When a T-phase (P42/nmc) ZrO₂ (110) film with 8 layers of metal ions and vacuum on both sides (indexing cell: 3.6 × 3.6 × 5.2 Å, adsorbates: none) is calculated with LDA on r²SCAN+rVV10 geometries (remark: not checked against measurements; it may have no barrier to the lower form; only metastable), the surface energy (mean of both faces) is 2.08 J/m², the energy relative to the bulk monoclinic (P21/c) phase is 484.2 meV per cation and the magnitude of the difference between its faces' vacuum levels is 0.01 eV. We ran LDA on r²SCAN+rVV10 geometries on a freestanding HfO₂ membrane with (100) faces and 6 cation layers, derived from the monoclinic P21/c polymorph (-1.5% equibiaxial strain, adsorbate-free) (remark: not checked against measurements) and found that its surface energy (mean of both faces, relative to the equally strained crystal) is 2.09 J/m², its energy relative to the bulk monoclinic (P21/c) phase without strain is 576.5 meV per cation, its energy of the equally strained crystal that it was cut from relative to the bulk monoclinic (P21/c) phase without strain is 2.6 meV per cation and its magnitude of the difference between its faces' vacuum levels is 0.00 eV. When a T-phase (P42/nmc) Hf₀.₅Zr₀.₅O₂ (100) film with 5 layers of metal ions and vacuum on both sides (indices based on a 3.6 × 3.6 × 5.2 Å unit cell, layered Hf/Zr ordering, bare surfaces) is calculated with one-shot HSE06 on r²SCAN+rVV10 orbitals and geometries (remark: not checked against measurements), the surface energy (mean of both faces) is 1.55 J/m², the energy relative to the bulk monoclinic (P21/c) phase is 845.3 meV per cation and the energy of the crystal that it was cut from relative to the bulk monoclinic (P21/c) phase is 125.5 meV per cation.